{"compound": "interstitial H near the β-Ga2O3(-201)/a-Al2O3 interface", "system": "0.2 Å into the β-Ga2O3 from interface 1, bonded to 1 O at charge +1, bonded to 3 Al at charge -1", "method": "HISS", "remark": "one site in one model; includes a wider rearrangement of the stack; not converged with the cell's size; the same calculation in HSE06 missed its lab check", "transition level above valence band of β-Ga2O3 (+1/-1) [eV]": 5.00}